First-principles data

HSE06 predicts that tetragonal MgRhN [#123] has a calculated band gap of 0.0 eV.